First-principles data

[TASK] extra H atom at an interstitial site near the amorphous Al2O3/amorphous SiO2 interface, 4.3 Å into the amorphous SiO2 from interface 2, bonded to 1 O at charge +1, bonded to 1 Si at charge -1 (remark: one site in one model; a metastable level in HSE06; its rebonding leaves an atom further out short of a bond; the H stays a proton, with its electrons on the stack's own atoms; its depth differs with its charge; the same calculation in HSE06 missed its lab check): defect level (+1/0) above EV of a-Al2O3 = 3.71 eV